Computed values

PBEsol run on polar orthorhombic (Pca21) Hf0.25Zr0.75O2 with uncompensated vacancies on 1.56% of the O sites, stress-free, one quasi-random Zr24Hf8O63 cell, uniform polarization reversal with the polar and spacer layers swapping roles (remark: the same calculation in r2SCAN+rVV10 missed its lab check; real films switch at far lower fields) finished: ideal coercive field from the steepest point of the switching energy profile, forward = 13.3 MV/cm, intrinsic coercive field for backward switching, from the steepest slope of the energy path = 10.6 MV/cm
B2GP-PLYP-D3(BJ)//ωB97X-D3(BJ) run on dissociative ionization of gas-phase SeHF by electron impact to give SeF⁺ + H + 2e⁻ (remark: not checked against measurements) finished: 0 K thermochemical limit for the reaction = 12.71 eV
PBEsol run on OH-terminated monoclinic ZrO₂(-111) (4.5 bridging OH nm⁻²), band of the antisymmetric Mo-O stretch of O bonded to Mo and Zr (2 modes per cell) at the reacting site after the step O-H* + MoO2Cl2 → O-MoO2Cl* + HCl, slab model with a cell area of 1.3 nm² (remark: not checked against measurements; the product may have lower forms) finished: infrared band strength per cell for out-of-plane polarisation = 37 km/mol
scalar-relativistic PBE0 run on isolated neutral Si–Si atom pair, lowest state found, E(AB) − E(A) − E(B) (remark: not checked against measurements) finished: energy relative to the separated atoms at R = 0.9 Å = 75.97 eV, energy relative to the separated atoms at R = 1 Å = 51.22 eV, energy relative to the separated atoms at R = 1.1 Å = 34.81 eV, energy relative to the separated atoms at R = 1.2 Å = 23.29 eV, energy relative to the separated atoms at R = 1.3 Å = 14.94 eV, energy relative to the separated atoms at R = 1.4 Å = 8.909 eV
transition-state theory on rev-vdW-DF2//r²SCAN+rVV10 run on bare Co(0001), MoF6 adsorbed, 0.84 nm² cell, gas at 10 Pa (remark: this method missed its lab check on desorption) finished: common logarithm of the fraction of sites occupied by the intact molecule at equilibrium at 250 °C, disregarding reactions = -0.7
RPBE run on Co at the coincidence interface of Ru(0001) with β-Si3N4(0001), one solute atom per 1.58 nm², matched at 25:3 surface cells, rotated by 30°, Si3N4 strained by 2.6% and 2.6% (remark: the same calculation in r2SCAN missed its lab check; an idealized interface, with no sites tried inside the Si3N4; includes a transfer of charge that parted faces wouldn't have) finished: Rice-Wang strengthening energy per solute atom (positive = strengthening, negative = embrittling), solute remaining on the Si₃N₄ surface = 1.16 eV
r²SCAN on r²SCAN+rVV10 geometries run on amorphous SiOCN with 11% H (modelled as Si40O40N18C10H14), reaction Si-O + HF → Si-F + H-O of one molecule with one Si-O bond, at the bond with the lowest transition state found (remark: barely checked against measurements; the glass is a bond-switching model; probably about 0.2 eV too low, to judge by coupled cluster on molecules) finished: activation barrier ΔE‡ referenced to the molecule's most stable precursor state at the bond = 0.74 eV
ωB97X-D3(BJ) run on gaseous Te(OMe)2, name: dimethoxotellurium finished: Hirshfeld charge on Te = 0.34 e, stockholder (Hirshfeld) charge per MeO ligand = -0.17 e
harmonic transition-state theory on optB88-vdW//rev-vdW-DF2 run on the reaction Hf(N(CH3)2)3(NH2)* → Hf(N(CH3)2)3* + NH2* on Hf/N-terminated HfN(100) (remark: the same calculation in rev-vdW-DF2 missed its lab check on barriers) finished: decadic logarithm of the forward rate coefficient in s⁻¹ at 200 °C = 1.5, decadic logarithm of the forward rate coefficient in s⁻¹ at 300 °C = 3.6, decadic logarithm of the forward rate coefficient in s⁻¹ at 400 °C = 5.2
harmonic transition-state theory on RPBE//rev-vdW-DF2 run on breakdown of CH₂NH already adsorbed on ruthenium (0001) into CH₂* and NH* finished: decadic logarithm of the forward rate coefficient in s⁻¹ at 200 °C = 1.9, decadic logarithm of the forward rate coefficient in s⁻¹ at 300 °C = 4.0, decadic logarithm of the forward rate coefficient in s⁻¹ at 400 °C = 5.4, log10 of the backward rate constant in site⁻¹ s⁻¹ at 300 °C and unit coverages = -3.7, log10 γ at 300 °C, γ = reaction probability per gas-surface collision = -5.0
DD-PBE0 on HSE06 geometries run on beta-Si₃N₄, V_N-O_N pair, spin-1/2 complex with charge -1 and roughly Cs symmetry, on one N site with 3 bonds to Si averaging 1.73 Å and another with 3 averaging 1.74 Å finished: total nitrogen spin population = 0.24 electrons, total oxygen spin population = 0.03 electrons, total silicon spin population = 0.73 electrons
r²SCAN + SOC run on monoclinic Sn₄Ni₃ (C2/m), relaxed using the r2SCAN functional, b the shortest axis and a the longest finished: v_F (Fermi-surface average) = 6.79 ×10⁵ m/s